Crystal  Symmetry  System  Theory  Remark  Surface energy [J/m²]
In2NAs  R3m  (11-20) surface, 3.9 Å film  r2SCAN  doubtful: it includes the strain energy of another functional's geometry  0.37
wurtzite AlAs  P63mc  (10-10)-oriented surface, 3.5 Å film  r2SCAN  -  0.61